formula & case & theory & remark & work function φ [eV] \\
\hline
TiSe2 & sheet, two layers, parallel, Se over Ti & DFT-LDA & - & 5.63 \\
TaS2 & sheet, two layers, parallel, S over Ta & DFT (PBE) & - & 5.08 \\
Se1 Sn1 Te1 & ultrathin sheet, two layers, turned 180°, Te over Se & PBE+D3(BJ) & doubtful & 5.29 \\
Cr1 I1 P1 & ultrathin sheet & HSE06 hybrid DFT & doubtful: this k-mesh is coarse for a metal & 4.72 \\
ZrSeTe & sheet, two layers, turned 180°, Se over Te & DFT-LDA & doubtful & 5.12 \\
C & ultrathin sheet, two layers, parallel, C over C & DFT (PBEsol) & doubtful & 4.32 \\
SnTe2 & sheet & r²SCAN+D3(BJ) & - & 5.17 \\
Nb1 Se2 & ultrathin sheet & rev-vdW-DF2 & - & 5.73 \\
Te2 Zr1 & ultrathin sheet & r2SCAN meta-GGA & - & 4.93 \\
Nb1 S1 Se1 & ultrathin sheet & DFT-LDA & doubtful & 6.07 \\
Hf1 Se1 Te1 & ultrathin sheet & r2SCAN meta-GGA & - & 4.77 \\
Ga1 In2 Se4 & ultrathin sheet & rev-vdW-DF2 & doubtful & 4.36 \\